| Compound | Symmetry | Functional | Remark | Longitudinal sound speed in the polycrystalline material [km/s] | Speed of sound (shear waves, polycrystal) [km/s] | Debye temperature from elastic constants [K] | experimental value |
|---|---|---|---|---|---|---|---|
| CsCl-type RuSi | Pm-3m | PBE | - | 6.799 | 3.498 | 500.6 | - |
| α-MnS | Fm-3m | MACE-MPA-0 (machine-learned potential) | not the ground state | 4.759 | 2.767 | 357.2 | Debye temperature = 420 K (NaCl type, from elastic constants) |